Simulation summary

We ran r²SCAN on TaNb$_{4}$Cu$_{4}$Si$_{4}$ (space group I4/m) and found that its shear modulus is 111 GPa, its Young's modulus is 281 GPa, its Poisson ratio is 0.26, its density is 8.23 g/cm³, its hydrostatic bulk modulus is 197 GPa and its universal anisotropy index is 0.20.
When tetragonal PrRh₂P₂ (space group P4/nmm) is calculated with r²SCAN, the shear modulus is 74.1 GPa, the Young's modulus is 194 GPa, the Poisson ratio is 0.31, the density is 8.14 g/cm³, the hydrostatic bulk modulus is 167 GPa and the universal anisotropy index is 0.10.
When In2TeO6 (space group P321) is calculated with r²SCAN, the shear modulus is 68.2 GPa, the Young's modulus is 180 GPa, the Poisson ratio is 0.32, the density is 6.76 g/cm³, the hydrostatic bulk modulus is 165 GPa and the universal anisotropy index is 0.15.
We ran r²SCAN on ErRhSi (space group Pnma) and found that its shear modulus is 70.8 GPa, its Young's modulus is 182 GPa, its Poisson ratio is 0.28, its density is 9.44 g/cm³, its hydrostatic bulk modulus is 140 GPa and its universal anisotropy index is 0.52.